DFT results

With harmonic transition-state theory on rev-vdW-DF2, we obtain for the reaction AlH3(N(CH3)3)* → AlH3* + N(CH3)3* on Mo(110) precovered with 2.3 acac per nm² (1.75 nm² cell, acac: acetylacetonate) (remark: this method missed its lab check on clean surfaces' barriers; the layer has a lower arrangement that the search missed; only an estimate, as no saddle converged; may be too fast, as any rise to the separated fragments isn't counted) a common logarithm of the reaction probability per surface collision from the gas phase at 300 °C, layer blocking not included of 0.0.
With harmonic transition-state theory on rev-vdW-DF2, we obtain for CH<sub>3</sub>OH(ads) → CH<sub>3</sub>O(ads) + H(ads) on acetylacetonate-covered Ru(0001) (2.5 ligands/nm²) (1.59 nm² cell, acac: acetylacetonate) (remark: this method missed its lab check on clean surfaces' barriers; any barrier to entering the layer is left out) a common logarithm of the reaction probability per surface collision from the gas phase at 300 °C, layer blocking not included of -0.3.